transition-state theory on HSE06-D3(BJ)//r2SCAN+rVV10 run on clean GaAs(001)-β2(2×4), reaction Ga(C2H5)3(g) → Ga(C2H5)2* + C2H5* (dissociative adsorption) at the two atoms of one dimer (bare As and bare As), the dimer is a top one, 2.55 nm² cell (remark: r2SCAN+rVV10 missed its lab check on barriers) finished: log10 of the surface reaction rate constant in s⁻¹, starting from the adsorbed state, at 400 °C = 3.4, log10 of the surface reaction rate constant in s⁻¹, starting from the adsorbed state, at 550 °C = 5.1, log10 of the surface reaction rate constant in s⁻¹, starting from the adsorbed state, at 700 °C = 6.2